surface-hydroxylated m-HfO2(-111) (2.3 OH_t and 2.3 OH_br per nm²), C atom (bonded to 2 O and C) of intact adsorbed tBuCOOH, surface concentration Γ = 0.76 nm⁻² | PBEsol ΔSCF on r2SCAN+rVV10 geometries (remark: its lab check passed, but had no case like this; at best metastable, as a reacted form is lower; less sure, as electrons probably drifted into a level that the hole pulls down) | core-level C 1s binding energy (from the vacuum level of the adsorbate-free surface, calibrated to one measured line): 293.71 eV